Calculated properties

formula & space group & method & remark & energy of mixing from SnTe and GeTe in the Fm-3m structure [meV/atom] \\
\hline
ordered Sn$_{0.5}$Ge$_{0.5}$Te & P4/mmm, no. 123 & LAK & doubtful: the cell and its end members may not have kept one structure & 25.72 \\
Sn3GeTe4 & Pm-3m & HSE06 & doubtful: it includes the strain energy of another functional's geometry & 28.86 \\